Calculated properties

Task: estimate the DFT-r2SCAN result for a Ga atom (bonded to 4 O; 3.11 Å from the defect) at an O vacancy holding one H (charge -1; as H on metal; the missing O was bonded to 2 In, 1 Ga and 1 Zn; nearest metals Zn at 1.8 Å, In at 1.8 Å, Ga at 1.9 Å, In at 2.7 Å and Ga at 3.3 Å) in amorphous InGaZnO4 generated with a cooling rate of 270 K/ps (remark: such values missed their lab check; a learned potential made the glass; it may ionize in a larger cell; metals trap two of the electrons, and in HSE06 such forms are almost never as stable as charge +1; includes a lasting rearrangement of the glass).
Answer: gallium-71 quadrupolar coupling C_Q -13.5 MHz and quadrupolar asymmetry 0.48